Simulation summary

At the DFT-LDA level, monoclinic Sn₃CdMgSe₅ (Cm) shows a volume of 24.1 Å³/atom.

According to PBEsol+D3, orthorhombic Zn₄STe₃ (Pmm2) has a volume of 25.5 Å³/atom.